Simulation summary

compound, space group, case, functional, remark, result
amorphous indium-zinc oxide (1:1 In:Zn), -, "O atom (bonded to 2 In and 2 Zn; 3.31 Å from the defect) at an O vacancy (charge +2; the missing O was bonded to 4 In; nearest metals In at 2.6 Å, In at 2.7 Å, In at 2.7 Å, In at 2.8 Å and Zn at 3.4 Å)", HSE06 on r2SCAN geometries, such values missed their lab check; a learned potential made the glass; includes a lasting rearrangement of the glass, ¹⁷O C_Q 1.01 MHz
"Ru(0001), with a quarter layer of O in hcp hollows (2×2)", -, "band of the rock of CH3 bonded to Si (the highest in wavenumber of 3 such; 3 modes per cell) at the reacting site after the step SiMe3(NMe2) → SiMe3* + NMe2*, 1.0 nm² cell", r2SCAN+rVV10, such values missed their lab check in r2SCAN+rVV10; the product may have lower forms, intensity-weighted band center in the harmonic approximation 855 cm-1; vibrational wavenumber in the harmonic approximation with hydrogen exchanged for deuterium 713 cm-1
HF₂⁻-mediated W–O bond breaking with NH₄⁺ participation in the WO₃ model compound WO₂(OH)-OWO₂OH in water, -, "3 more waters included explicitly, 1 mol dm⁻³ etchant with its components already associated, metal first takes up the new ligand", LC-ωPBE-D3(BJ)/SMD//B3LYP-D4, "this method missed its lab check; in ωB97M-V/SMD it lies below a neighboring minimum, so is no barrier from that side; includes the metal's uptake of water; the metal may hold too few waters; forms with a further bridge, which can be much lower, were left out", "ΔG_TS1 referenced to the separate reactants (W–F bond making and H transfer, T = 25 °C) -38.6 kJ/mol"
rhombohedral LaAlO3, R-3c, "Ca on La's site next to Hf on Al's site, charge 0, atom: O with 1 Al at 1.84 Å, 1 Hf at 2.00 Å, 1 Ca at 2.49 Å and 3 La at 2.75 to 3.07 Å, 2.0 Å from the defect", HSE06 ΔSCF on r2SCAN geometries, such values missed their lab check, O 1s XPS chemical shift relative to the defect-free host 0.22 eV
palladium monosilicide (PdSi), Pnma, rearranged defect that replaces one Si with C, RPBE, not checked against measurements, formation energy relative to that of interstitial C next to a vacancy of Si -0.75 eV
amorphous phase of As₂Se₃, -, "reaction As-As + H2 → As-H + H-As of one molecule with one As-As bond, 2 typical bonds, averaged", r2SCAN+rVV10, this method missed its lab check on reaction energies; a learned potential made the glass; many such bonds gave no path, "net reaction energy E_rxn (reference: molecule in vacuum and empty glass matrix, negative values favorable) 0.51 eV"
α-cristobalite SiO₂(101) with a single-silanol density of 4.9 nm⁻², -, "band of the Si-O stretch of O bonded to Si and Zn (mixed with the Zn-O stretch of O bonded to Si and Zn; one mode per cell) at the reacting site before the step Zn-O-H* + HfCl4 → Zn-O-HfCl3* + HCl (earlier: ZnMe2 binds at O-H and loses Me as CH4, then H2O replaces the grafted group's Me with OH, releasing CH4), in-plane cell area of 1.6 nm²", DFT-PBEsol, such values missed their lab check in r2SCAN+rVV10, wave number (harmonic) 1055 cm-1
Sc-substituted polar orthorhombic ZrO₂ with Sc on 12.5% of cation sites and 3.12% of the O sites vacant to compensate it, -, "(001) film with ε_xx = ε_yy = -2% in the film plane, one quasirandom Zr₂₈Sc₄O₆₂ supercell, monodomain, index 1 for the long axis, index 3 for the polarization direction relative to fluorite", DFT-PBEsol, not checked against measurements; the polar phase is strongly distorted, piezoelectric tensor element e33 1.98 C/m²; piezoelectric tensor element e31 4.10 C/m²; piezoelectric tensor element e32 -2.15 C/m²; piezoelectric tensor element e15 0.52 C/m²; piezoelectric tensor element e24 1.33 C/m²
bixbyite indium oxide, -, "nitrogen atom occupying an oxygen lattice site, defects of charge -1 at 1 × 10²⁰ cm⁻³, no scattering by free electrons or holes", HSE06 (partly with r2SCAN force constants) + T-matrix and Boltzmann transport, the same calculation in r2SCAN missed its lab check on dopants that give free carriers; the defect's scattering is probably a little low, ⟨τ_ph-def⁻¹⟩ at 0.5 THz 0.0034 ns⁻¹; ⟨τ_ph-def⁻¹⟩ at 1 THz 0.053 ns⁻¹; ⟨τ_ph-def⁻¹⟩ at 1.5 THz 0.28 ns⁻¹; ⟨τ_ph-def⁻¹⟩ at 2 THz 0.97 ns⁻¹; ⟨τ_ph-def⁻¹⟩ at 3 THz 6.4 ns⁻¹; ⟨τ_ph-def⁻¹⟩ at 4 THz 13 ns⁻¹
bare Ir(111), -, "ordered monolayer of the thiol C12H10S (R-SH → RS* + ½ H2, R = biphenyl-4-yl)", rev-vdW-DF2, this kind of calculation missed its lab check, "surface coverage that minimizes the energy per molecule (out of 3.93, 4.49 and 5.24) 3.93 molecules/nm²"
amorphous 1:3:6 indium-gallium-zinc oxide, -, "Zn atom (bonded to 3 O and 1 H; to 4 O without the defect; 1.74 Å from the defect) at an O vacancy holding one H (charge +1; as H on metal; the missing O was bonded to 1 Ga and 3 Zn; nearest metals Zn at 1.7 Å, Zn at 2.1 Å, Ga at 2.7 Å, Zn at 2.7 Å and Ga at 3.5 Å)", DFT-r2SCAN, "not checked against measurements; a learned potential made the glass; without the cell's charged background, about 0.2 eV higher per unit of positive charge; with the core hole its sign may differ", "ΔE_B(Zn 1s, initial state) with respect to the pristine-film Zn average 0.73 eV; ΔE_B(Zn 1s, initial state) with respect to the same site in the defect-free cell 0.34 eV"
wurtzite GaN, P63mc, "Al on Ga's site next to Mn on Ga's site, charge +1, spin 3/2, about C1 symmetry, nucleus: Ga with 4 N at 1.93 to 2.00 Å, 3.22 Å from the atom with the most spin", PBEsol on HSE06 geometries, the isotropic part lacks core polarization, A_iso(⁶⁹Ga) 32.8 MHz; dipolar hyperfine coupling T(⁶⁹Ga) (A∥ = A_iso + 2T) 2.09 MHz